B2GP-PLYP-D3(BJ)//ωB97X-D3(BJ) predicts that gaseous As(OH)(OiPr)2 (name: hydroxydiisopropoxyarsine) (remark: not checked against measurements) has an ionization energy without geometry relaxation of 9.74 eV, an adiabatic ionization energy of 8.83 eV, an adiabatic electron affinity EA_ad (anion fragments into a weakly bound complex) of 0.40 eV and a VDE of the anionic complex of weakly interacting fragments of 1.67 eV.
CCSD(T)//ωB97X-D3(BJ) gives gaseous BMe2(OSiMe3) (name: dimethyl(trimethylsiloxy)borane) (remark: not checked against measurements) an ionization energy without geometry relaxation of 9.97 eV and an adiabatic ionization energy of 9.19 eV.
CCSD(T)//ωB97X-D3(BJ) gives gaseous WClBr4 (name: tetrabromochlorotungsten) (remark: not checked against measurements) an ionization energy without geometry relaxation of 8.36 eV, an adiabatic ionization energy of 8.32 eV, an EA_vert of 3.26 eV, an EA_ad of 3.56 eV and a VDE of the anion of 3.60 eV.
ωB97M-V//ωB97X-D3(BJ) gives gaseous Ti(GeH3)(NMe2)3 (name: tris(dimethylamido)(germyl)titanium) (remark: not checked against measurements) an ionization energy without geometry relaxation of 7.99 eV, an adiabatic ionization energy of 7.33 eV, an EA_vert of 0.00 eV, an EA_ad of 1.02 eV and a VDE of the anion of 1.65 eV.
CCSD(T)//ωB97X-D3(BJ) predicts that gaseous ZnEt(iPr) (name: ethyl(isopropyl)zinc) has an ionization energy without geometry relaxation of 8.43 eV.
r2SCAN-D4//ωB97X-D3(BJ) gives gaseous W(CO)5(PMe3) (name: pentacarbonyl(trimethylphosphine)tungsten) (remark: not checked against measurements) an ionization energy without geometry relaxation of 7.74 eV and an adiabatic ionization energy of 7.66 eV.
CCSD(T)//ωB97X-D3(BJ) predicts that gaseous AsH2(NiPr2) (name: (diisopropylamino)arsine) (remark: not checked against measurements) has an ionization energy without geometry relaxation of 7.95 eV.
r2SCAN-D4//ωB97X-D3(BJ) predicts that gaseous TiCl4(py) (name: tetrachloro(pyridine)titanium) (remark: not checked against measurements) has an ionization energy without geometry relaxation of 9.52 eV, an adiabatic ionization energy of 9.16 eV, an EA_ad of 2.17 eV and a VDE of the anion of 2.44 eV.
PBE0-D3(BJ)//ωB97X-D3(BJ) gives gaseous Pd(OH)(dmap) (name: (1-dimethylamino-2-propoxo)(hydroxo)palladium) (remark: not checked against measurements) an ionization energy without geometry relaxation of 7.67 eV, an EA_vert of 0.81 eV, an EA_ad of 1.43 eV and a VDE of the anion of 1.92 eV.
ωB97M-V//ωB97X-D3(BJ) gives gaseous MoF5(hmds) (name: (bis(trimethylsilyl)amido)pentafluoromolybdenum) (remark: not checked against measurements) an ionization energy without geometry relaxation of 10.24 eV, an EA_vert of 3.07 eV and an EA_ad of 3.71 eV.
B2GP-PLYP-D3(BJ)//ωB97X-D3(BJ) gives gaseous Hf(NiPr2)(OMe)3 (name: (diisopropylamido)trimethoxohafnium) (remark: not checked against measurements) an ionization energy without geometry relaxation of 7.38 eV and an adiabatic ionization energy of 6.84 eV.